DFT results

Within r2SCAN+rVV10, CsAu [Pm-3m] is found to have a mass density of 7.45 g cm⁻³, a decomposition energy (negative if stable) of -15 meV atom⁻¹ and an E_coh of 2.61 eV per atom. In experiments on it, the density is 7.065 g/cm³ (CsCl type).
HoOBr [P4/ncc] was studied in r2SCAN+rVV10, where its mass density equals 6.73 g cm⁻³ and its decomposition energy (negative if stable) equals 17 meV atom⁻¹.
Co2O(PO4) [P4_122] was studied in r2SCAN+U, where its mass density equals 4.36 g cm⁻³ and its decomposition energy (negative if stable) equals 29 meV atom⁻¹.
Ti4Be3Si3 [P2_1/m] was studied in r2SCAN, where its mass density equals 3.85 g cm⁻³, its decomposition energy (negative if stable) equals 59 meV atom⁻¹, its E_coh equals 4.97 eV per atom and its D(E_F) equals 0.43 per eV per atom.
TlAlSi2S6 [I4/mcm] was studied in r2SCAN+rVV10, where its mass density equals 3.09 g cm⁻³, its decomposition energy (negative if stable) equals -2 meV atom⁻¹ and its E_coh equals 4.29 eV per atom.
Within r2SCAN+D4, (SOCl2)2(Cl2) [P-1] is found to have a mass density of 2.02 g cm⁻³ and a decomposition energy (negative if stable) of 12 meV atom⁻¹.
PrAcN2 [P6_3mc] was studied in r2SCAN, where its mass density equals 7.08 g cm⁻³.
Within r2SCAN, Zr5Be2C5 [R-3m] is found to have a mass density of 6.28 g cm⁻³, an E_coh of 6.99 eV per atom and a D(E_F) of 0.118 per eV per atom.
Within r2SCAN, CaIr2P2 [I4/mmm] is found to have a mass density of 10.34 g cm⁻³, a decomposition energy (negative if stable) of 172 meV atom⁻¹ and a D(E_F) of 0.40 per eV per atom.
LuZr3C [Pm-3m] was studied in r2SCAN, where its mass density equals 7.46 g cm⁻³, its decomposition energy (negative if stable) equals 187 meV atom⁻¹, its E_coh equals 6.06 eV per atom and its D(E_F) equals 0.96 per eV per atom.
Ca2Pt2Zn [Immm] was studied in r2SCAN, where its mass density equals 8.53 g cm⁻³, its E_coh equals 4.35 eV per atom and its D(E_F) equals 0.40 per eV per atom.
Cs3FeO5 [I4/mcm] was studied in r2SCAN+U, where its mass density equals 4.46 g cm⁻³ and its decomposition energy (negative if stable) equals 103 meV atom⁻¹.
Within r2SCAN, LaAuO3 [Ama2] is found to have a mass density of 8.42 g cm⁻³, a decomposition energy (negative if stable) of -76 meV atom⁻¹ and an E_coh of 5.26 eV per atom.
Co2WAl [Fm-3m] was studied in r2SCAN, where its mass density equals 10.83 g cm⁻³, its decomposition energy (negative if stable) equals 74 meV atom⁻¹, its E_coh equals 5.45 eV per atom and its D(E_F) equals 0.44 per eV per atom.
Within r2SCAN+D4, C2O2N2S2 [C2/c] is found to have a mass density of 2.17 g cm⁻³ and a decomposition energy (negative if stable) of 365 meV atom⁻¹.
Within r2SCAN, Hg2SO4 [P2] (spin-restricted) is found to have a mass density of 6.40 g cm⁻³ and an E_coh of 3.16 eV per atom.
Within PBE, CrAu [P4/mmm] is found to have a mass density of 12.83 g cm⁻³, a decomposition energy (negative if stable) of 51 meV atom⁻¹, an E_coh of 3.53 eV per atom and a D(E_F) of 0.27 per eV per atom.
Li2ZrN2 [P-3m1] was studied in r2SCAN, where its mass density equals 4.37 g cm⁻³ and its E_coh equals 5.00 eV per atom.
monoclinic TlGaSe2 was studied in r2SCAN, where its mass density equals 6.27 g cm⁻³, its decomposition energy (negative if stable) equals -85 meV atom⁻¹ and its E_coh equals 3.19 eV per atom. In the lab, it shows a density of 6.4 g/cm³.
Within r2SCAN, Au7B [R-3] (spin-restricted) is found to have a mass density of 17.41 g cm⁻³, an E_coh of 3.57 eV per atom and a D(E_F) of 0.226 per eV per atom.
Within r2SCAN, Ni4GaGe [Pmc2_1] is found to have a mass density of 9.12 g cm⁻³, a decomposition energy (negative if stable) of -3 meV atom⁻¹, an E_coh of 4.53 eV per atom and a D(E_F) of 0.36 per eV per atom.
Within r2SCAN+rVV10, Pd2CuZn [I4/mmm] is found to have a mass density of 10.65 g cm⁻³, an E_coh of 4.10 eV per atom and a D(E_F) of 0.191 per eV per atom.
Bi3InSn2Se8 [C2/m] was studied in r2SCAN+rVV10, where its mass density equals 6.76 g cm⁻³, its decomposition energy (negative if stable) equals 8 meV atom⁻¹ and its E_coh equals 3.26 eV per atom. Experimentally, it has a density of 6.954 g/cm³ (monoclinic, calculated from X-ray cell).
Within r2SCAN+rVV10, RbScTiO4 [R-3] is found to have a mass density of 3.35 g cm⁻³, a decomposition energy (negative if stable) of 52 meV atom⁻¹ and an E_coh of 6.29 eV per atom.
Within PBE, LiPdAl2 [Fm-3m] is found to have a mass density of 4.88 g cm⁻³, a decomposition energy (negative if stable) of -82 meV atom⁻¹, an E_coh of 3.68 eV per atom and a D(E_F) of 0.23 per eV per atom.
Within r2SCAN+rVV10, Cs2CuInBr6 [Fm-3m] is found to have a mass density of 5.01 g cm⁻³, a decomposition energy (negative if stable) of 19 meV atom⁻¹ and an E_coh of 3.06 eV per atom.
Within r2SCAN+U+rVV10, CuMnBr4 [I-4] is found to have a mass density of 4.20 g cm⁻³ and a decomposition energy (negative if stable) of 92 meV atom⁻¹.
CoNiH2 [R-3m] was studied in r2SCAN, where its mass density equals 7.74 g cm⁻³, its decomposition energy (negative if stable) equals 69 meV atom⁻¹, its E_coh equals 3.46 eV per atom and its D(E_F) equals 0.50 per eV per atom.
Within r2SCAN, TiRuGe [P-62m] is found to have a mass density of 8.22 g cm⁻³, a decomposition energy (negative if stable) of 56 meV atom⁻¹, an E_coh of 5.63 eV per atom and a D(E_F) of 0.60 per eV per atom.
Ba4Hf3O10 [I4/mmm] was studied in PBE, where its mass density equals 7.71 g cm⁻³, its decomposition energy (negative if stable) equals 0 meV atom⁻¹ and its E_coh equals 6.65 eV per atom.
SrBeN3 [P4/mbm] was studied in PBE, where its mass density equals 3.43 g cm⁻³, its E_coh equals 4.87 eV per atom and its D(E_F) equals 0.31 per eV per atom.
Within PBE, FeRu3Ir4 [Cmmm] (no spin) is found to have a mass density of 17.03 g cm⁻³, an E_coh of 6.83 eV per atom and a D(E_F) of 1.15 per eV per atom.